Simulation summary

Compound & System & Functional & Remark & Result \\
\hline
beta-Si3N4 (0001) (clean surface) & surface N atom (bonded to H and 2 Si; 0.4 Å below the adsorbate-free surface's top heavy atom; one of 3 alike) beside reacted SiMe4 (split into C4H9Si (on Si) and 3 × H (on N)), 0.67 nm⁻² coverage & r2SCAN ΔSCF on r2SCAN+rVV10 geometries & its lab check passed, but had no case like this; the surface is metastable, as it has a lower form; other products may be lower & core-level N 1s binding energy (from the vacuum level of the adsorbate-free surface, calibrated to one measured line) 403.19 eV; core-level N 1s binding-energy shift (relative to the substrate's own line) 0.55 eV; initial-state part of the N 1s shift (relative to the substrate's own line) 0.01 eV; final-state (screening) part of the N 1s shift (relative to the substrate's own line) 0.54 eV \\
SiO2(101) (α-cristobalite, single SiOH: 4.9 nm⁻²) & N atom (in C9H24N3O3Zr; bonded to 2 C and Zr; one of 3 alike) of the adsorbed product of the step O-Zr(NEtMe)3* + O3 → O-Zr(NEtMe)2(NMeCHMe-OOOH)* (earlier: Zr(NEtMe)4 binds at O-H and loses NEtMe as HNEtMe), 0.61 nm⁻² coverage & PBEsol ΔSCF on r2SCAN+rVV10 geometries & its lab check passed, but had no case like this; the product may have lower forms & core-level N 1s binding energy (from the vacuum level of the adsorbate-free surface, calibrated to one measured line) 403.00 eV \\
bare (10-10) face of GaN & N atom (in H7NSi3; bonded to 3 Si) of reacted trisilylamine (split into H7NSi3 (on N) and 2 × H (on Ga)), 1.01 nm⁻² coverage & HSE06 ΔSCF on r2SCAN+rVV10 geometries & its lab check passed, but had no case like this; other products may be lower & core-level N 1s binding energy (from the vacuum level of the adsorbate-free surface, calibrated to one measured line) 403.16 eV; core-level N 1s binding-energy shift (relative to the substrate's own line) 1.37 eV \\
Si0.5Ge0.5(100)-2×1 with 1 ML of Cl (one on every dimer atom) & N atom (bonded to 2 H and C, and to Si of the surface; donating 2 H bonds to Cl) of intact adsorbed aniline, 0.82 nm⁻² coverage & PBEsol ΔSCF on r2SCAN+rVV10 geometries & one random arrangement of the alloy & core-level N 1s binding energy (from the vacuum level of the adsorbate-free surface, calibrated to one measured line) 406.06 eV \\
bare Ir(111) & N atom (in C8H20N2Si; bonded to 2 C and Si) of reacted SiH2(NEt2)2 (split into C8H20N2Si (on Ir) and 2 × H (on Ir)), coverage 0.63 per nm² & RPBE ΔSCF on r2SCAN+rVV10 geometries & its lab check passed, but had no case like this; other products may be lower & core-level N 1s binding energy (from the Fermi level, calibrated to one measured line) 398.06 eV \\
bare W(110) & N atom (in CH3N; bonded to C, and to 3 W of the surface) of the adsorbed product of the step NMe2* → NMe* + CH3* (earlier: NMe2 is adsorbed alone), coverage 0.88 per nm² & PBEsol ΔSCF on r2SCAN+rVV10 geometries & its lab check passed, but had no case like this; the product may have lower forms & core-level N 1s binding energy (from the Fermi level, calibrated to one measured line) 397.76 eV \\
bare CoSi2(111), ending in a Si-Co-Si trilayer & N atom (bonded to 2 C and Al, and to Si of the surface; one of 2 alike) of intact adsorbed Al(NMe2)3, coverage 0.91 per nm² & PBEsol ΔSCF on r2SCAN+rVV10 geometries & its lab check passed, but had no case like this & core-level N 1s binding energy (from the Fermi level, calibrated to one measured line) 399.14 eV \\
unpassivated silicon (100) in the p(2×2) tilted-dimer structure & N atom (bonded to H, C and Si) of intact adsorbed SiH2(NHtBu)2, 0.42 nm⁻² coverage & r2SCAN ΔSCF on r2SCAN+rVV10 geometries & its lab check passed, but had no case like this; at best metastable, as a reacted form is lower & core-level N 1s binding energy (from the vacuum level of the adsorbate-free surface, calibrated to one measured line) 403.41 eV \\
hydroxylated monoclinic HfO2(001), with 7.6 bridging OH per nm² & N atom (in C8H26N4Zr; bonded to 2 C and Zr; one of 2 alike) of reacted Zr(NMe2)4 (turned into C8H26N4Zr (with H2 from the slab, on O)), coverage 0.95 per nm² & PBEsol ΔSCF on r2SCAN+rVV10 geometries & its lab check passed, but had no case like this; other products may be lower & core-level N 1s binding energy (from the vacuum level of the adsorbate-free surface, calibrated to one measured line) 403.18 eV \\
TiN(111), with a full layer of NH in the places of the next N & surface N atom (bonded to H and 3 Ti, and to Hf of the adsorbate; donating an H bond to F; level with the adsorbate-free surface's top heavy atom; one of 3 alike) beside intact adsorbed HfF4, coverage 1.08 per nm² & r2SCAN ΔSCF on r2SCAN+rVV10 geometries & its lab check passed, but had no case like this; an idealized termination & core-level N 1s binding energy (from the Fermi level, calibrated to one measured line) 396.75 eV; core-level N 1s binding-energy shift (relative to the substrate's own line) -0.46 eV; initial-state part of the N 1s shift (relative to the substrate's own line) -1.01 eV; final-state (screening) part of the N 1s shift (relative to the substrate's own line) 0.55 eV \\
amorphous HfO2 and amorphous SiO2 between TiN(001) electrodes with 1.7 more O per nm² & added N atom (bonded to 1 Si at 1.67 Å and 1 Ti at 1.72 Å with an angle of 157°; 2.1 Å into the amorphous SiO2 from the electrode's outer plane) at N on O's site (2.1 Å into the amorphous SiO2 from the electrode's outer plane) in a stack & r2SCAN ΔSCF & atoms' shifts narrowly missed their lab check; one small model of the interface; the stack has a lower, rebuilt form & core-level N 1s binding energy (from the Fermi level, calibrated to one measured line) 395.23 eV; core-level N 1s binding-energy shift (relative to the mean line inside the electrode without the defect) -1.95 eV \\
N-incorporated SiO2 on Si(001) & N atom (bonded to 3 Si at 1.72 to 1.76 Å; 2.7 Å from the defect's centre; 0.3 Å into the amorphous SiO2 from the interface) at a regular Si-Si bond with added NH (charge 0; 0.8 Å into the Si from the interface) in a stack & r2SCAN ΔSCF on HSE06 geometries & atoms' shifts narrowly missed their lab check; one small model of the interface & core-level N 1s binding energy (from the valence band maximum of Si, calibrated to one measured line) 397.25 eV \\
Mo(110) with half a monolayer of O adsorbed at three-fold hollows in a (2×1) pattern & N atom (bonded to 2 C and Ti; one of 2 alike) of intact adsorbed Ti(NMe2)4, 0.89 nm⁻² coverage & r2SCAN ΔSCF on r2SCAN+rVV10 geometries & its lab check passed, but had no case like this; at best metastable, as a reacted form is lower & core-level N 1s binding energy (from the Fermi level, calibrated to one measured line) 397.83 eV \\
adsorbate-free Rh(111) & N atom (bonded to H and 2 C, and to Rh of the surface) of intact adsorbed HNEt2, 1.01 nm⁻² coverage & RPBE ΔSCF on r2SCAN+rVV10 geometries & its lab check passed, but had no case like this & core-level N 1s binding energy (from the Fermi level, calibrated to one measured line) 399.65 eV \\
bare NiSi(010), in the setting Pnma, whose b is the shortest axis & N atom (bonded to 2 C and Ta, and to Si of the surface) of intact adsorbed Ta(NMe2)5, coverage 0.44 per nm² & r2SCAN ΔSCF on r2SCAN+rVV10 geometries & its lab check passed, but had no case like this; the thin slab distorts; the surface is metastable, as it has a lower form; at best metastable, as a reacted form is lower & core-level N 1s binding energy (from the Fermi level, calibrated to one measured line) 399.98 eV \\
unpassivated germanium (100) in the p(2×2) tilted-dimer structure & N atom (in C2H6N; bonded to 2 C, and to Ge of the surface) of reacted Sn(NMe2)4 (split into C6H18N3Sn (on Ge) and C2H6N (on Ge)), 0.78 nm⁻² coverage & PBEsol ΔSCF on r2SCAN+rVV10 geometries & its lab check passed, but had no case like this; other products may be lower & core-level N 1s binding energy (from the vacuum level of the adsorbate-free surface, calibrated to one measured line) 402.77 eV \\
AlN (10-10) face with all top aluminum sites singly occupied by NH2 and all top nitrogen sites singly occupied by hydrogen & surface N atom (bonded to 2 H and Al, and to Si of the adsorbate; 0.1 Å above the adsorbate-free surface's top heavy atom) beside the adsorbed product of the step N-H* + SiCl4 → N-SiCl3* + HCl, 1.08 nm⁻² coverage & PBEsol ΔSCF on r2SCAN+rVV10 geometries & its lab check passed, but had no case like this; the product may have lower forms & core-level N 1s binding energy (from the vacuum level of the adsorbate-free surface, calibrated to one measured line) 402.90 eV; core-level N 1s binding-energy shift (relative to the substrate's own line) 1.96 eV \\
amorphous Al2O3 with 7.2 OH groups/nm² & N atom (bonded to 2 C and Zr; accepting an H bond from O) of intact adsorbed ZrCp(NMe2)3, 0.45 nm⁻² coverage & HSE06 ΔSCF on r2SCAN+rVV10 geometries & its lab check passed, but had no case like this; one small patch, and a learned potential made the glass; the surface is metastable, as it has a lower form; at best metastable, as a reacted form is lower; a bond of the surface opens & core-level N 1s binding energy (from the vacuum level of the adsorbate-free surface, calibrated to one measured line) 403.08 eV \\
adsorbate-free Ru(0001) & N atom (bonded to H, C and Si; one of 2 alike) of intact adsorbed SiH2(NHtBu)2, 0.63 nm⁻² coverage & PBEsol ΔSCF on r2SCAN+rVV10 geometries & its lab check passed, but had no case like this; at best metastable, as a reacted form is lower & core-level N 1s binding energy (from the Fermi level, calibrated to one measured line) 397.84 eV \\
orthorhombic-phase Hf0.5Zr0.5O2 with TiN(111) top and bottom electrodes & added N atom (bonded to 3 Ti at 2.13 to 2.17 Å and 2 Zr at 2.17 to 2.27 Å; 1.4 Å outside the electrode's outer plane that the polarization points towards) at interstitial N (1.4 Å outside the electrode's outer plane that the polarization points towards) in a stack & r2SCAN ΔSCF & atoms' shifts narrowly missed their lab check; one small model of the interface; the stack's own moments are left out & core-level N 1s binding energy (from the Fermi level, calibrated to one measured line) 396.96 eV; core-level N 1s binding-energy shift (relative to the mean line inside the electrode without the defect) -0.11 eV \\
(001)-oriented monoclinic ZrO2 after surface hydroxylation (7.5 × 10¹⁴ OH/cm² in bridging sites) & N atom (in C6H18HfN3; bonded to 2 C and Hf; one of 2 alike) of the adsorbed product of the step O-H* + Hf(NMe2)4 → O-Hf(NMe2)3* + HNMe2, 0.93 nm⁻² coverage & PBEsol ΔSCF on r2SCAN+rVV10 geometries & its lab check passed, but had no case like this; the product may have lower forms & core-level N 1s binding energy (from the vacuum level of the adsorbate-free surface, calibrated to one measured line) 402.45 eV \\
hydroxylated hexagonal La2O3(0001), with 10.0 OH per nm² & N atom (in C9H24HfN3; bonded to 2 C and Hf; accepting an H bond from O; one of 3 alike) of the adsorbed product of the step O-H* + Hf(NEtMe)4 → O-Hf(NEtMe)3* + HNEtMe, coverage 0.83 per nm² & PBEsol ΔSCF on r2SCAN+rVV10 geometries & its lab check passed, but had no case like this; one of several forms of this termination; the surface is metastable, as it has a lower form; the product may have lower forms; a little less sure, as it converged slowly & core-level N 1s binding energy (from the vacuum level of the adsorbate-free surface, calibrated to one measured line) 401.37 eV \\
a-SiO2 between two TiN(001) contacts (1.7 extra O/nm²) & N atom (bonded to 6 Ti at 2.02 to 2.15 Å; 3.0 Å from the defect's centre; 4.2 Å into the electrode from the electrode's other outer plane) at O on N's site (4.2 Å into the electrode from the electrode's outer plane) in a stack & LAK ΔSCF on r2SCAN geometries & atoms' shifts narrowly missed their lab check; one small model of the interface & core-level N 1s binding energy (from the Fermi level, calibrated to one measured line) 397.31 eV; core-level N 1s binding-energy shift (relative to the mean line inside the electrode without the defect) 0.15 eV \\
bare (001) surface of C54-TiSi2 & N atom (bonded to 2 C and Zr, and to Ti of the surface; one of 3 alike) of intact adsorbed ZrCp(NMe2)3, 0.64 nm⁻² coverage & PBEsol ΔSCF on r2SCAN+rVV10 geometries & its lab check passed, but had no case like this; the thin slab distorts; the surface is metastable, as it has a lower form; at best metastable, as a reacted form is lower & core-level N 1s binding energy (from the Fermi level, calibrated to one measured line) 398.93 eV \\
nitrided SiO2 on 4H-SiC(11-20) & N atom (bonded to 1 H at 1.03 Å and 3 Si at 1.84 to 1.90 Å; bonded to the added H; 0.8 Å into the 4H-SiC from the interface) at interstitial H (charge +1; 0.1 Å into the amorphous SiO2 from the interface) in a stack & PBEsol ΔSCF on HSE06 geometries & atoms' shifts narrowly missed their lab check; one small model of the interface & core-level N 1s binding energy (from the valence band maximum of 4H-SiC, calibrated to one measured line) 399.47 eV \\
adsorbate-free Pt(111) & N atom (bonded to 2 C and Si, and to Pt of the surface; one of 2 alike) of intact adsorbed SiMe2(NMe2)2, 0.94 nm⁻² coverage & r2SCAN ΔSCF on r2SCAN+rVV10 geometries & its lab check passed, but had no case like this & core-level N 1s binding energy (from the Fermi level, calibrated to one measured line) 399.34 eV \\
adsorbate-free Al(111) & N atom (in C6H18N3Sn; bonded to 2 C and Sn, and to Al of the surface; one of 2 alike) of reacted Sn(NMe2)4 (split into C6H18N3Sn (on Al) and C2H6N (on Al)), 0.91 nm⁻² coverage & PBEsol ΔSCF on r2SCAN+rVV10 geometries & its lab check passed, but had no case like this; other products may be lower & core-level N 1s binding energy (from the Fermi level, calibrated to one measured line) 398.26 eV \\
adsorbate-free Co(0001) & N atom (bonded to N and C, and to 2 Co of the surface) of intact adsorbed benzotriazole, 1.19 nm⁻² coverage & r2SCAN ΔSCF on r2SCAN+rVV10 geometries & its lab check passed, but had no case like this & core-level N 1s binding energy (from the Fermi level, calibrated to one measured line) 399.56 eV \\
TiN(001)/monoclinic HfO2(010)/TiN(001) capacitor & N atom (bonded to 5 Ti at 2.04 to 2.08 Å; 2.2 Å from the defect's centre; 4.2 Å into the electrode from the electrode's other outer plane) at a Ti vacancy (4.2 Å into the electrode from the electrode's outer plane) in a stack & r2SCAN ΔSCF & atoms' shifts narrowly missed their lab check; one small model of the interface; the stack has a lower, rebuilt form & core-level N 1s binding energy (from the Fermi level, calibrated to one measured line) 396.53 eV; core-level N 1s binding-energy shift (relative to the mean line inside the electrode without the defect) -0.50 eV \\
amorphous InGaZnO4 with 6.9 OH groups/nm² & N atom (bonded to H, C and Si, and to Ga of the surface) of intact adsorbed SiH2(NHtBu)2, 0.43 nm⁻² coverage & PBEsol ΔSCF on r2SCAN+rVV10 geometries & its lab check passed, but had no case like this; one small patch, and a learned potential made the glass; the surface is metastable, as it has a lower form; a bond of the surface opens & core-level N 1s binding energy (from the vacuum level of the adsorbate-free surface, calibrated to one measured line) 403.71 eV \\